First-principles data

Within r2SCAN-D4//ωB97X-D3(BJ), the product complex of the gas-phase ligand exchange Ti(N(CH3)2)2Cl2 + Al(CH3)3 → Ti(N(CH3)2)(CH3)Cl2 + Al(N(CH3)2)(CH3)2 (multiplicity = 1) (remark: not checked against measurements) is found to have an enthalpy at 298 K relative to the separated reactants of -91.3 kJ/mol.

the gas-phase abstraction Sc(Me-amd)Cp2 + CH3 → Sc(CH3NC(CH2)NCH3)Cp2 + CH4 (Me-amd: N,N'-dimethylacetamidinate) was studied in ωB97M-V//ωB97X-D3(BJ) (remark: this method missed its lab check on activation energies), where its activation enthalpy at 298 K (from separated reactants, doublet path) equals 39.9 kJ/mol.

the gas-phase dissociation BMe3(PMe3)⁺ → BMe3⁺ + PMe3 was studied in ωB97M-V//ωB97X-D3(BJ) (remark: not checked against measurements), where its dissociation energy at 0 K equals 2.32 eV.

Within r2SCAN, missing O atom near the interface of an Al2O3 film on Ge(001) (in amorphous Al2O3, 0.4 Å from interface 1 (Al2O3 on the top Ge(001) surface), site bonded to 1 Al and 2 Ge) (remark: one site in one model; includes a wider rearrangement of the stack; the carrier is trapped on other atoms nearby; its rebonding leaves an atom further out short of a bond; not converged with the cell's size; the same calculation in HSE06 missed its lab check) is found to have an effective correlation energy U (charge -1) of -0.31 eV.

The W–C complex (WHf–CO) in baddeleyite-type hafnium oxide (charge +1, spin 1/2, on the O site with 4 Hf at a mean 2.20 Å, about C1 symmetry, nucleus: C with 1 W at 1.91 Å and 3 Hf at 2.33 to 2.44 Å, part of the defect and with the most spin) was studied in DD-PBE0 on HSE06 geometries (remark: this charge is never the stable one), where its isotropic ¹³C hyperfine coupling a equals 36.5 MHz, its axial ¹³C hyperfine coupling b (A∥ = a + 2b) equals 55.5 MHz and its net spin on the atom (in its Voronoi cell) equals 0.678 electrons.

polar orthorhombic (Pca21) ZrO2 (in-plane lattice fixed to the polar phase's (011) plane at +1% biaxial strain, most stable orientation of this phase) was studied in PBEsol (remark: not checked against measurements), where its shortest edge of the pseudocubic cell equals 5.051 Å, its middle edge of the pseudocubic cell equals 5.078 Å and its longest edge of the pseudocubic cell equals 5.309 Å.

Within RPBE//rev-vdW-DF2, the reaction NiCp(NO)* → Ni(Cp)* + NO* on Al/Ni-terminated NiAl(110) precovered with 6.4 CH3 per nm² (simulation cell of 0.94 nm² in the surface plane) (remark: the saddle has no imaginary mode on a rigid slab; the reactant is unbound in this method, so this means little) is found to have an activation barrier from the adsorbed reactant of 0.86 eV.

the reaction Rh(CH2CHCHCH2)(Cp)* → Rh(CH2CHCHCH2)* + (Cp)* on Rh(111) precovered with 1.9 (Cp) per nm² (simulation cell of 1.57 nm² in the surface plane) was studied in optB88-vdW//rev-vdW-DF2 (remark: the same calculation in rev-vdW-DF2 missed its lab check on clean surfaces' barriers; no saddle, as the path falls straight to the products), where its energy of the proposed path's top relative to the gas-phase reactant equals -1.65 eV.

Within r2SCAN + T-matrix and Boltzmann transport, Ba replacing Ga (BaGa) in monoclinic gallium oxide (Ga tetrahedral site, q = -1, defect density 1e20 cm⁻³, without phonon–carrier scattering, orientation-averaged) (remark: this method missed its lab check on dopants that give free carriers; the defect's scattering is probably a little low; probably a little high, from the phonon mesh) is found to have a reduction of the lattice thermal conductivity at 300 K of 42 % and an added thermal resistivity at 300 K of 38 m K/kW.

Within PBEsol, the band of the Si-O stretch of OH bonded to Si (mixed with the Si-O stretch of O bonded to Ga and Si; one mode per cell) at the reacting site after the step O-Si(SiCl3)Cl2* + H2O → O-Si(SiCl3)Cl(OH)* + HCl (earlier: Si2Cl6 binds at O-H and loses Cl as HCl; SiCl3 = trichlorosilyl) on a-InGaZnO4 surface at a coverage of 6.9 OH/nm² (lateral cell size 1.2 nm²) (remark: not checked against measurements; one small patch, and a learned potential made the glass; another conformer than in r2SCAN+rVV10; the product may have lower forms; rough, from few k-points) is found to have an infrared intensity (per cell, summed over both in-plane directions) of 310 km/mol.

gaseous Ru(PhEt)(cod) (name: (1,5-cyclooctadiene)(ethylbenzene)ruthenium) was studied in G0W0@ωB97X-D3(BJ)//ωB97X-D3(BJ) (remark: not checked against measurements), where its binding energy of occupied level 13 (counted from the highest, with levels of like energy grouped) equals 13.5 eV, its binding energy of occupied level 14 (counted from the highest, with levels of like energy grouped) equals 13.8 eV, its binding energy of occupied level 15 (counted from the highest, with levels of like energy grouped) equals 14.4 eV, its binding energy of occupied level 16 (counted from the highest, with levels of like energy grouped) equals 14.9 eV, its binding energy of occupied level 17 (counted from the highest, with levels of like energy grouped) equals 14.9 eV and its binding energy of occupied level 18 (counted from the highest, with levels of like energy grouped) equals 15.3 eV.

Within CCSD(T)//ωB97X-D3(BJ), the gas-phase dissociative ionization e⁻ + ScCl3(SMe2) → ScCl2(SMe2)⁺ + Cl + 2 e⁻ (remark: not checked against measurements) is found to have a thermochemical threshold energy at 0 K of 11.43 eV.

An added O atom (bonded to 6 Ti at 2.17 to 2.21 Å; 4.3 Å into the electrode from the electrode's outer plane) at O on N's site (4.3 Å into the electrode from the electrode's outer plane) in a stack of amorphous Al2O3 between TiN(001) electrodes with 5.2 more O per nm² was studied in r2SCAN (remark: one small model of the interface; the stack has a lower, rebuilt form), where its Bader charge of O (ground state) equals -1.47 e.

Within PBEsol on HSE06 geometries, the Co–Sn complex (Co_i–Sn_Si) in diamond cubic silicon (charge +1, spin 1, about C2v symmetry, nucleus: Si with 3 Si at 2.34 to 2.37 Å, 1 Co at 2.49 Å and 1 Sn at 2.57 Å, 2.49 Å from the atom with the most spin, mean of 2 alike) (remark: the isotropic part lacks core polarization) is found to have an isotropic ²⁹Si hyperfine coupling a of -5.82 MHz and an axial ²⁹Si hyperfine coupling b (A∥ = a + 2b) of 2.20 MHz.

Within optB88-vdW//rev-vdW-DF2, the reaction HfBr* + H* → Hf* + HBr* on Si-terminated HfSi(210) (axes b < c < a) (remark: this method puts whole depositions too far uphill) is found to have a reaction energy (each species adsorbed separately) of 2.45 eV.

The vacancy–La complex (VO–LaZr) in HfZrO4 (HZO) (Pc) (on the O sublattice with 1 Hf and 2 Zr neighbours, average bond length 2.11 Å, total magnetization 0 μB for q = -1 and 1 μB for q = -2) was studied in HSE06 (remark: one charge is never the lowest (negative U)), where its transition level above valence band (-1/-2) equals 5.25 eV and its transition level below conduction band (-1/-2) equals 0.37 eV.

Within HSE06, interstitial Ti in MgAl2O4 spinel (Fd-3m) (remark: a lower state may be missing; less sure for a partly filled d or f shell; the host's gap may be too narrow; this method missed its lab check) is found to have a transition level above valence band (+1/0) of 6.89 eV and a transition level below conduction band (+1/0) of 0.29 eV.

an N vacancy with added O near the interface of SiO2 on Si3N4 (1.1 Å into the amorphous SiO2 from interface 1) was studied in HISS (remark: one site in one model; the same calculation in HSE06 missed its lab check), where its transition level above valence band of amorphous Si3N4 (+1/0) equals 2.93 eV and its transition level above valence band of amorphous Si3N4 (0/-1) equals 3.42 eV.

Within PBEsol + Kubo-Greenwood, randomly placed Al vacancies in Zr3Al (Pm-3m) (5.8 per 100 lattice sites, or 23% of the Al sites, atoms at rest, averaged over directions) (remark: the extrapolation to zero broadening is over 20% unsure; may be somewhat high, as the method gives the perfect crystal a resistivity too) is found to have a residual resistivity of 53.2 μΩ cm and a residual resistivity per defect concentration of 9.2 μΩ cm per % of sites.

Within HSE06, the vacancy–F complex (VC–FC) in 4H-silicon carbide (hk configuration on the C sublattice, M = 1 μB (q = +2) and 0 μB (q = +1), metastable geometry in the +2 charge state) (remark: it has rearranged away from the named sites; such values missed their lab check) is found to have a relaxation energy (charge +2, from the geometry of charge +1) of 0.62 eV, a Huang Rhys factor (charge +2, from the geometry of charge +1) of 17, an effective phonon energy (charge +2, along the +2/+1 configuration coordinate) of 33 meV, a relaxation energy (charge +1, from the geometry of charge +2) of 0.59 eV, a Huang Rhys factor (charge +1, from the geometry of charge +2) of 15 and an effective phonon energy (charge +1, along the +2/+1 configuration coordinate) of 36 meV.

a 4-layer stack of MoSi2N4 in AbBcBbA BcCaCcB CaAbAaC BcCaCcB stacking (sites lettered from the bottom, anions in capitals) was studied in rev-vdW-DF2 (remark: not checked against measurements), where its mean electrostatic potential at layer 2's atoms minus layer 1's (from the bottom) equals 137.0 mV, its mean electrostatic potential at layer 3's atoms minus layer 2's (from the bottom) equals 134.0 mV and its mean electrostatic potential at layer 4's atoms minus layer 3's (from the bottom) equals -133.8 mV.

Within r2SCAN, Pd replacing N (PdN) in Ta4N3 (I4/mmm) (vacancy-ordered rock-salt structure, lowest-energy inequivalent site) is found to have a Bader charge of Pd of -1.47 e, a magnetic moment of Pd of 0 μB, a relaxation volume of 15.6 Å³, a shortest Pd-Ta distance of 2.42 Å and a shortest Pd-N distance of 3.10 Å.

The reaction B-O + HBr → B-Br + H-O of one molecule with one B-O bond in BPSG with an atomic ratio B:P:Si = 3:2:14 (modeled as Si28B6P4O75) (single reaction site chosen for low E_product, 1.35 Å bond, first shell of attacked B: 3 O, of leaving O: 1 B and 1 Si, θ(B–O–Si) = 134°) was studied in PBE0-D3(BJ) on r2SCAN+rVV10 geometries (remark: the glass is a bond-switching model), where its calculated gap of the cell at Γ (before the molecule comes) equals 7.73 eV and its calculated gap of the cell at Γ (with the molecule beside it, before it reacts) equals 7.62 eV.

Y replacing Zn (YZn) in MgZn7Se8 (F-43m) (ordered alloy, Wyckoff position 4b, coordinated by 4 Se at an average distance of 2.47 Å) was studied in r2SCAN with HSE06 band edges + a hydrogenic model with r2SCAN's band mass (remark: the host's gap may be too narrow; this method missed its lab check), where its transition level above valence band (+1/0) equals 2.47 eV and its transition level below conduction band (+1/0) equals 0.02 eV.

Within ωB97M-V//ωB97X-D3(BJ) (ωB97X-V for some structures), the bimolecular oxidative-addition reaction between RuCl4(g) and HI(g) producing RuHCl4I(g) (remark: this method missed its lab check on transition metals' reaction enthalpies; a ground state's spin is unsure; spin-contaminated; a species has a lower, rearranged form) is found to have a reaction enthalpy at 298 K of 113.3 kJ/mol, a Gibbs energy of reaction at 100 °C and 1 bar of 159.6 kJ/mol, a Gibbs energy of reaction at 200 °C and 1 bar of 171.8 kJ/mol, a Gibbs energy of reaction at 300 °C and 1 bar of 183.8 kJ/mol and a Gibbs energy of reaction at 400 °C and 1 bar of 195.6 kJ/mol.

non-polar orthorhombic (Pbcn) HfO2 with Y on 6.25% of the cation sites and Mo on 3.12% of the cation sites (stress-free, one quasi-random Hf29Y2MoO64 cell) was studied in r2SCAN+rVV10 (remark: not checked against measurements), where its energy relative to the polar Pca21 phase equals 64.7 meV per formula unit.

Within harmonic transition-state theory on RPBE//rev-vdW-DF2, the reaction Si3H8* → SiH3SiH2SiH2* + H* on Si-terminated NiSi2(111) precovered with 8.7 Cl per nm² (1.15 nm² cell) (remark: the surface itself rearranges; the layer rearranges into a higher form than its reference, and a lower one may exist; the reactant is unbound in this method, so this means little) is found to have a log10 of the forward rate constant in s⁻¹ (200 °C) of -14.4, a log10 of the forward rate constant in s⁻¹ (300 °C) of -9.8 and a log10 of the forward rate constant in s⁻¹ (400 °C) of -6.6.

The H–Zn complex (H_i–Zn_Al) in corundum (alumina) (spin magnetic moments of 1 and 0 μB in charge states +1 and 0, respectively) was studied in DD-r2SCAN, where its transition level above valence band (+1/0) equals 1.58 eV and its transition level below conduction band (+1/0) equals 8.57 eV.

wurtzite AlN co-doped with 12.5% Mg and 12.5% Zr on the cation sublattice, with the dopants filling adjacent basal planes one after another (σ = 0, Al36Mg6Zr6N48 cell, uniform +P → layered hexagonal → −P switching) was studied in r2SCAN (remark: not checked against measurements), where its switching barrier equals 184.8 meV per formula unit, its energy of the reversed state relative to the start, with the dopants left in place equals 0.0 meV per formula unit and its spontaneous polarization (half the charge switched along c) equals 126.4 μC/cm².

Within r2SCAN, the Te–Be complex (TeAs–BeAl) in B3 aluminum arsenide (charge 0, C3v symmetry, atom: the defect's Be, with 3 As and 1 Te as neighbours) is found to have a single-atom (Einstein) wavenumber (stiffest axis, with all other atoms held) of 476 cm-1, a single-atom (Einstein) wavenumber (middle axis, with all other atoms held) of 476 cm-1 and a single-atom (Einstein) wavenumber (softest axis, with all other atoms held) of 366 cm-1.

Within ωB97X-D3(BJ), the gas-phase protolysis MoO2I2 + (CH3)2NNH2 → MoO2(CH3N(CH3)NH)I + HI is found to have a reaction entropy at 298 K and 1 bar of -32.4 J/(mol K) and a zero-point contribution to the reaction enthalpy of -12.5 kJ/mol.

Within PBEsol, polar orthorhombic (Pca21) HfO2 with La on 6.25% of the cation sites and H on 3.12% of the anion sites (stress-free, one quasi-random Hf30La2O62H2 cell, uniform polarization reversal with oxygen crossing the cation planes, through Pbcm) (remark: the same calculation in r2SCAN+rVV10 missed its lab check; real films switch at far lower fields) is found to have an intrinsic coercive field from the path's steepest slope (forward) of 17.9 MV/cm and an intrinsic coercive field from the path's steepest slope (backward) of 17.9 MV/cm.